C14 Laves phase CaCd2, (10-10) face, thickness t = 15.4 Å
functional: DFT (PBEsol)
surface energy: 0.78 J/m2